DFT results

| formula | system | method | average N–Sn bond length over 3 bonds to the defect N [Å] |
|---|---|---|---|
| tetragonal OSn | indium–nitrogen complex (In_Sn–N_O), charge 0, Cs symmetry | HSE06 at r2SCAN's lattice | 2.157 |